First-principles data

| compound | case | functional | remark | energy of the +1/-1 transition level relative to the valence-band edge of In0.5Ga0.5As [eV] | energy of the 0/-1 transition level relative to the valence-band edge of In0.5Ga0.5As [eV] | energy of the -1/-2 transition level relative to the valence-band edge of In0.5Ga0.5As [eV] |
|---|---|---|---|---|---|---|
| As vacancy near the interface of Al2O3 on an As-terminated In0.5Ga0.5As(001) surface | distance into In0.5Ga0.5As from interface 1 of 9.7 Å, interface 1 being the upper (001) face of In0.5Ga0.5As with As termination, against Al2O3, neighbours 2 Ga + 2 In | HISS | one site in one model; one charge is only metastable; not converged with the cell's size; the same calculation in HSE06 missed its lab check | 0.95 | 0.92 | 1.41 |